Simulation summary

Calculations on purple plague (AuAl2) [Fm-3m] with SG4 (remark: doubtful) yield a N(E) within ~0.4 eV of E_F of 0.333 states/eV per atom.
Calculations on Sr2Mg4Sn3Ge [C222] with DFT (PBEsol) yield a N(E) within ~0.4 eV of E_F of 0.252 states/eV per atom.
With HSE06 hybrid DFT, we obtain for As substituting for N (next to 1 Mo and 5 Ta) in Ta3MoN4 [P2/m] (1 in 16) a N(E) within ~0.4 eV of E_F of 0.261 states/eV per atom.
With LAK, we obtain for Zr3Ir4 [R-3] a N(E) within ~0.4 eV of E_F of 0.554 states/eV per atom.
Calculations on CaRhCu4 intermetallic [F-43m] with HSE06 hybrid DFT yield a N(E) within ~0.4 eV of E_F of 0.295 states/eV per atom.
Calculations on a neutral Ag-on-Ir antisite (14-fold site) in Sc4Ir3Ag [R-3m] (32-atom cell) with DFT (PBEsol) yield a N(E) within ~0.4 eV of E_F of 0.493 states/eV per atom.
Calculations on Mg substituting for Ag in La2RuAgC [P4/mmm] (1 in 6) with DFT (PBEsol) yield a N(E) within ~0.4 eV of E_F of 0.543 states/eV per atom.
Calculations on Ir2Ga intermetallic [P2/m] with r2SCAN meta-GGA yield a N(E) within ~0.4 eV of E_F of 0.520 states/eV per atom.
With HSE06 hybrid DFT, we obtain for a Ta atom occupying a Zr lattice site (Ta_Zr) (14-fold site) in Zr6CoGa2 intermetallic [P-62m] (16.7% Ta) a N(E) within ~0.4 eV of E_F of 0.742 states/eV per atom.
With r2SCAN meta-GGA, we obtain for As substituting for Ga in Nb2GaC MAX phase [P63/mmc] (1 in 8) a N(E) within ~0.4 eV of E_F of 0.418 states/eV per atom.
With optB88-vdW, we obtain for a neutral C vacancy (site 2 of 3) in Si3C2Ge [C222] (24-atom cell) a N(E) within ~0.4 eV of E_F of 0.095 states/eV per atom.
With r2SCAN meta-GGA, we obtain for a neutral B interstitial in Co6BSi2 [P-62m] (27-atom cell) a N(E) within ~0.4 eV of E_F of 0.696 states/eV per atom, a spin polarization ratio near the Fermi energy of -61.36 %, a net magnetic moment of the simulation cell (spin only) of 18.14 Bohr magnetons and a maximum atom-resolved spin moment of 1.260 Bohr magnetons.